First-principles data

tetragonal Ba-La-Zn compound BaLa5Zn4 [P4/mmm] | r²SCAN | compression modulus: 30 GPa
2H-TaSe2 [P63/mmc] | r2SCAN+rVV10 | compression modulus: 47 GPa [experiment: TaSe2 (phase not stated): bulk modulus = 44 GPa]
orthorhombic Ir6Zn5Ge (iridium zinc germanide) [Cmmm] | r²SCAN | compression modulus: 236 GPa
tetragonal Ti3Ni4Sb4 (titanium nickel antimonide) [I-42m] | r²SCAN | compression modulus: 125 GPa
tetragonal KNaSmTaO5 [P4/nmm] | r²SCAN | compression modulus: 86 GPa
C16H6CuN8 [P-1] | r2SCAN+rVV10 | compression modulus: 13 GPa
rhombohedral Mn-Ir-Al compound MnIr2Al4 [R-3m] | r²SCAN | compression modulus: 168 GPa
triclinic CuTaO3F [P-1] | r²SCAN | compression modulus: 96 GPa